Calculated properties

Task: estimate the DFT-PBEsol result for K2AgRhF6 (Cc).
Answer: computed bandgap energy 1.93 eV

Task: estimate the r2SCAN+rVV10 result for B1 caesium chloride.
Answer: crystal density 3.37 g/cm^3, energy relative to competing phases 39 meV atom⁻¹ and atomization energy per atom 3.35 eV atom⁻¹
In the lab, it shows a density of 3.23 g/cm³ (halite type, high-temperature phase). In the lab, CsCl (Pm-3m) shows a cohesive energy of 3.23 eV per atom.

Task: estimate the r2SCAN+rVV10 result for Na2TiSb2O8 (C2/m).
Answer: bulk modulus K 83 GPa

Task: estimate the r2SCAN+U result for NiPd2Cl6 (C2/m).
Answer: atomic volume 22.5 Å³ per atom